Formula, System, Method, Result
gaseous CH2=C=O, name: ketene, ωB97M-V//ωB97X-D3(BJ), C 2p share of the orbital emptied by vertical ionization 72 %; O 2p share of the orbital emptied by vertical ionization 25 %; root-mean-square radius of the orbital emptied by vertical ionization 1.4 Å
gaseous WEtF5, name: ethylpentafluorotungsten, ωB97M-V//ωB97X-D3(BJ), C 2p share of the orbital emptied by vertical ionization 48 %; W 5d share of the orbital emptied by vertical ionization 18 %; F 2p share of the orbital emptied by vertical ionization 15 %; H 1s share of the orbital emptied by vertical ionization 14 %; root-mean-square radius of the orbital emptied by vertical ionization 1.8 Å
gaseous HfCl3(OSiMe3), name: trichloro(trimethylsiloxo)hafnium, ωB97M-V//ωB97X-D3(BJ), C 2p share of the orbital emptied by vertical ionization 54 %; O 2p share of the orbital emptied by vertical ionization 19 %; Si 3p share of the orbital emptied by vertical ionization 9 %; H 1s share of the orbital emptied by vertical ionization 6 %; Cl 3p share of the orbital emptied by vertical ionization 4 %; root-mean-square radius of the orbital emptied by vertical ionization 2.1 Å
gaseous CH2SiMe3, name: trimethylsilylmethyl radical, ωB97M-V//ωB97X-D3(BJ), C 2p share of the orbital emptied by vertical ionization 96 %; root-mean-square radius of the orbital emptied by vertical ionization 1.6 Å
"gaseous 1,3-C4H6", "name: 1,3-butadiene", ωB97M-V//ωB97X-D3(BJ), C 2p share of the orbital emptied by vertical ionization 98 %; root-mean-square radius of the orbital emptied by vertical ionization 1.9 Å
gaseous (CH2SiH2)3, "name: 1,3,5-trisilacyclohexane", ωB97M-V//ωB97X-D3(BJ), C 2p share of the orbital emptied by vertical ionization 46 %; H 1s share of the orbital emptied by vertical ionization 29 %; Si 3p share of the orbital emptied by vertical ionization 23 %; root-mean-square radius of the orbital emptied by vertical ionization 2.4 Å